Calculated properties

Task: estimate the PBE result for a (11-20)-oriented HfTiTaN<sub>3</sub> surface (P3m1) (7.7 Å thick).
Answer: average DOS within approximately ±0.2 eV of the Fermi level 0.496 states/eV per atom

Task: estimate the HSE03 result for Cd substituting for In in InGaAlP3 (P3m1) (1 in 4).
Answer: calculated widest gap in the density of states around E<sub>F</sub> 1.498 eV and calculated HOMO-LUMO gap 0.000 eV

Task: estimate the LDA result for a freestanding sheet of ordered W<sub>0.5</sub>Mo<sub>0.5</sub>Te<sub>2</sub> (Pmn2<sub>1</sub>) (1-layer) (remark: doubtful: the result may have an error that comes from the set-up or the analysis).
Answer: electron work function 4.67 eV

Q: What does PBE give for a (001)-oriented CuNi<sub>3</sub>Sn<sub>2</sub> surface (Immm) (12.8 Å thick)?
A: The surface formation energy is 0.80 J/m^2.

Task: estimate the PBE+D3(BJ) result for a freestanding sheet of TaMoSe<sub>2</sub>S<sub>2</sub> (Cm) (1-layer).
Answer: energy of cleavage 0.61 J/m^2

Task: estimate the EAM (force field) result for Fe4Ni (Fmmm) (remark: without LO-TO splitting).
Answer: maximum zone-center phonon frequency (no LO-TO splitting) 400 1/cm

Task: estimate the PBE result for ordered Al<sub>0.875</sub>In<sub>0.125</sub>P<sub>0.75</sub>As<sub>0.25</sub> (C2).
Answer: B<sub>0</sub> 76 GPa

Q: What does vdW-DF give for O on the N site (site 7 of 8) in ordered Ge<sub>0.5</sub>Si<sub>2.5</sub>N<sub>4</sub> (Pm) (1 in every 16 substituted) (remark: doubtful: it includes the strain energy of another functional's geometry)?
A: The energy of substitution is 1.21 eV.

Q: What does PBE give for the (100) surface of Ga2Al3As5 (I-4m2) (8.1 Å film)?
A: The average distance from each atom to its closest neighbor is 2.463 Å, the slab thickness between the outermost nuclei is 6.671 Å and the minimum interatomic distance is 2.446 Å.

Task: estimate the PBEsol result for ordered In<sub>0.5</sub>Ga<sub>0.25</sub>Al<sub>0.25</sub>N (Pm).
Answer: calculated widest gap in the density of states around E<sub>F</sub> 0.914 eV and calculated HOMO-LUMO gap 0.914 eV

Q: What does SevenNet-0 (machine-learned potential) give for B on the Si site (4-fold site) in γ-Si<sub>3</sub>N<sub>4</sub> (Fd-3m) (1 in every 12 substituted)?
A: The energy of substitution is 2.62 eV.

Task: estimate the HSE03 result for ScInAlN<sub>3</sub> (P3m1).
Answer: calculated widest gap in the density of states around E<sub>F</sub> 2.658 eV and calculated HOMO-LUMO gap 2.658 eV

Task: estimate the rev-vdW-DF2 result for the neutral Te vacancy (site 1 of 4) in hexagonal GeSb<sub>4</sub>Te<sub>7</sub> (36-atom supercell, elemental reference states) (remark: doubtful).
Answer: E<sub>form</sub> 1.61 eV

Task: estimate the HSEsol result for the neutral Na vacancy in NaMnO<sub>2</sub> (P-1) (calculated in a cell of 32 atoms).
Answer: calculated widest gap in the density of states around E<sub>F</sub> 1.538 eV, calculated HOMO-LUMO gap 0.847 eV, total magnetization of the cell 1 μ_B and maximum local spin moment 3.714 μ_B

Task: estimate the PBE result for a (110)-oriented Ba<sub>2</sub>YTaO<sub>6</sub> surface (Fm-3m) (6.0 Å thick).
Answer: EA 2.84 eV

Task: estimate the LDA result for a (10-10)-oriented film of ScAgGe (about 8 Å thick, orientation given in the ordered crystal's axes, with zinc in place of the outermost silver).
Answer: electron work function 4.21 eV